[DD-PBE0 on HSE06 geometries] bixbyite In2O3 (Ia-3), Se on O's site, charge +1, spin 1/2, about C1 symmetry, nucleus: In with 6 O at 2.11 to 2.27 Å, 4.48 Å from the atom with the most spin (remark: this charge is never the stable one): quadrupole coupling eQVzz/h of ¹¹⁵In = 137 MHz, net spin on the atom (in its Voronoi cell) = 0.005 electrons